DFT results

Within r2SCAN+rVV10, a free-standing (101) slab of tetragonal (P42/nmc) HfO$_2$ with 5 cation layers (indexed with a = 3.6 Å, b = 3.6 Å, c = 5.2 Å, O adatoms in a peroxo configuration, 1 per 45 Å² cell on each face) (remark: not checked against measurements) is found to have a mean bond length of peroxide O bound to 2 cations (at the surface) of 2.24 Å and a mean Bader charge of peroxide O bound to 2 cations (at the surface) of -0.75 e.